With harmonic transition-state theory on rev-vdW-DF2, we obtain for CCHCHCCHCHC(ads) → CCHCHCCHCC(ads) + H(ads) on the Rh(211) surface (remark: this method missed its lab check on barriers) a 200 °C forward rate constant, log10(k/s⁻¹) of 2.0, a 300 °C forward rate constant, log10(k/s⁻¹) of 4.0, a 400 °C forward rate constant, log10(k/s⁻¹) of 5.4 and a log10 of the backward rate constant in site⁻¹ s⁻¹ at 300 °C and unit coverages of 7.9.

Calculations on MoO₂Cl(ads) → MoO₂(ads) + Cl(ads) on the Mo(321) surface with harmonic transition-state theory on optB88-vdW//rev-vdW-DF2 (remark: the same calculation in rev-vdW-DF2 missed its lab check on barriers) yield a 200 °C forward rate constant, log10(k/s⁻¹) of 10.3, a 300 °C forward rate constant, log10(k/s⁻¹) of 10.7, a 400 °C forward rate constant, log10(k/s⁻¹) of 11.0 and a log10 of the backward rate constant in site⁻¹ s⁻¹ at 300 °C and unit coverages of 2.7.

Calculations on the reaction dmbd* → CH3C(CH2)C(CH2)CH2* + H* on Ru(10-15) (dmbd: 2,3-dimethylbutadiene) with harmonic transition-state theory on RPBE//rev-vdW-DF2 yield a 200 °C forward rate constant, log10(k/s⁻¹) of 6.3, a 300 °C forward rate constant, log10(k/s⁻¹) of 7.4, a 400 °C forward rate constant, log10(k/s⁻¹) of 8.2, a log10 of the backward rate constant in site⁻¹ s⁻¹ at 300 °C and unit coverages of 6.8 and a reactive sticking coefficient at 300 °C (log10) of 0.0.

With harmonic transition-state theory on r²SCAN+rVV10//rev-vdW-DF2, we obtain for the reaction CH3CHCHCH2* → CH2CHCHCH2* + H* on Ir(211) (remark: the same calculation in rev-vdW-DF2 missed its lab check on barriers) a 200 °C forward rate constant, log10(k/s⁻¹) of 10.0, a 300 °C forward rate constant, log10(k/s⁻¹) of 10.5, a 400 °C forward rate constant, log10(k/s⁻¹) of 10.8 and a log10 of the backward rate constant in site⁻¹ s⁻¹ at 300 °C and unit coverages of 3.7.